Pb2SnSeTe2 (P-3m1), (10-10) surface, 15.7 Å film | DFT-LDA | surface energy: 0.47 J/m²
In4AlP3Sb2 (R3m), (11-20) surface, 6.4 Å film | GGA-PBEsol | surface energy: 0.60 J/m²
β-germanium nitride, (0001)-oriented surface, 4.7 Å slab | PBE+D3(BJ) | surface energy: 2.25 J/m²
TaNbN2 (P-6m2), (11-20) surface, 7.4 Å film | DFT-LDA (remark: doubtful: it includes the strain energy of another functional's geometry) | surface energy: 3.61 J/m²
NiFe (C2/m), (100) surface, 12.2 Å film | MACE-MPA-0 (machine-learned potential) | surface energy: 2.15 J/m²
monoclinic zirconium dioxide (P21/c, monoclinic), (010)-oriented surface, 5.2 Å slab | GGA-PBE (remark: doubtful: it includes the strain energy of another functional's geometry) | surface energy: 2.26 J/m² [measured: ZrO2 (monoclinic, P21/c): mean surface energy = 2.9 J/m² (surface enthalpy, hydrated surface, averaged over facets, calorimetry on nanoparticles)]
FeSi-type osmium monosilicide, (001)-oriented surface, 4.7 Å slab | GGA-PBEsol | surface energy: 2.75 J/m²
MgZnO2 (Pmc21), (010) surface, 17.0 Å film | GGA-PBE | surface energy: 0.91 J/m²
MoGeSi (I4mm, tetragonal), (110)-oriented surface, 9.2 Å slab | GGA-PBEsol | surface energy: 2.17 J/m²
CdLiO2 (R-3m, rhombohedral), (11-20)-oriented surface, 9.6 Å slab | MACE-MPA-0 (machine-learned potential) | surface energy: 0.79 J/m²
magnesium germanium nitride (R3m, rhombohedral), (11-20)-oriented surface, 8.0 Å slab | DFT-LDA (remark: doubtful: it includes the strain energy of another functional's geometry) | surface energy: 1.43 J/m²
Co2YGe2 (I4/mmm, tetragonal), (100)-oriented surface, 5.9 Å slab | MACE-MPA-0 (machine-learned potential) | surface energy: 1.70 J/m²
γ′-Co3Nb, (111)-oriented surface, 8.3 Å slab | vdW-DF-cx (remark: doubtful: it includes the strain energy of another functional's geometry) | surface energy: 3.30 J/m²
PtHfSi (Pnma, orthorhombic), (110)-oriented surface, 8.3 Å slab | r²SCAN (remark: doubtful: it includes the strain energy of another functional's geometry) | surface energy: 2.29 J/m²
AgMo (P21/m, monoclinic), (010)-oriented surface, 10.2 Å slab | GGA-PBE (remark: doubtful: it includes the strain energy of another functional's geometry) | surface energy: 1.71 J/m²
niobium arsenide (I41md, tetragonal), (100)-oriented surface, 5.2 Å slab | rev-vdW-DF2 (remark: doubtful: it includes the strain energy of another functional's geometry) | surface energy: 2.48 J/m²
RuNi (P4/mmm, tetragonal), (101)-oriented surface, 10.5 Å slab | GGA-PBEsol | surface energy: 2.41 J/m²
hawleyite (cadmium sulphide), (110)-oriented surface, 8.2 Å slab | Stillinger-Weber (force field) | surface energy: 0.92 J/m²
Al2PAs (R3m, rhombohedral), (11-20)-oriented surface, 11.8 Å slab | GGA-PBE (remark: doubtful: it includes the strain energy of another functional's geometry) | surface energy: 0.81 J/m²
wurtzite InN (P63mc), (11-20) surface, 7.1 Å film | GGA-PBE | surface energy: 1.25 J/m²
niobium phosphide (I41md, tetragonal), (110)-oriented surface, 4.7 Å slab | GGA-PBE (remark: doubtful: it includes the strain energy of another functional's geometry) | surface energy: 2.00 J/m²
GeSiC (Imm2), (010) surface, 6.8 Å film | GGA-PBEsol | surface energy: 1.51 J/m²
GaInNAs (P3m1, trigonal), (11-20)-oriented surface, 3.8 Å slab | PET-OMAD-S (machine-learned potential) | surface energy: 0.49 J/m²
TaW (Cmmm), (010) surface, 13.9 Å film | MACE-MPA-0 (machine-learned potential) | surface energy: 2.78 J/m²
zinc germanium nitride (R3m, rhombohedral), (11-20)-oriented surface, 9.6 Å slab | GGA-PBEsol | surface energy: 1.28 J/m²
CdHgS2 (P3m1), (11-20) surface, 6.2 Å film | GGA-PBEsol | surface energy: 0.32 J/m²
niobium, (110)-oriented surface, 7.0 Å slab | GGA-PBEsol (remark: doubtful: it includes the strain energy of another functional's geometry) | surface energy: 2.48 J/m² [measured: Nb (Im-3m): mean surface energy = 2.1 J/m² (high temperature, printed temperature unit doubtful)]
CoNiAl2 (P21), (001) surface, 4.6 Å film | MEAM (force field) | surface energy: 1.44 J/m²
GeSi2C2Sn (Cm, monoclinic), (010)-oriented surface, 3.4 Å slab | PET-OMAD-S (machine-learned potential) | surface energy: 1.00 J/m²
RuNiGe2 (P4/mmm), (110) surface, 8.5 Å film | revPBE (remark: doubtful: it includes the strain energy of another functional's geometry) | surface energy: 0.45 J/m²
TiPd2Ag (Pmmn), (100) surface, 6.9 Å film | MACE-MPA-0 (machine-learned potential) | surface energy: 1.33 J/m²
AgCo (P-6m2, hexagonal), (11-20)-oriented surface, 5.3 Å slab | GGA-PBEsol | surface energy: 1.34 J/m²